DFT results

MoSi₂/Si (100), with interfacial Hf / r²SCAN / interfacial energy per unit area (γ_int) 1.46 J/m²
cubic Ge (110)/tetragonal Ga₂AsP (100) [zincblende (110)] heterostructure / r²SCAN+rVV10 with dielectric-dependent hybrid r²SCAN band edges (remark: not checked against measurements) / VBO (Ge − Ga₂AsP) 0.85 eV / CBO (Ge − Ga₂AsP) -0.38 eV
Zr₃Cu₄Si₂/6H-SiC (0001) / r²SCAN with HSE06 band edges (remark: this method failed its lab check) / φ_Bn 0.43 eV / φ_Bp 2.48 eV
cubic BAs (110)/rhombohedral BaTiO₃ (11-20) / r²SCAN+rVV10 / work of separation 1.47 J/m² / d_min (film–substrate) 1.43 Å / interface dipole (ID) 1.47 eV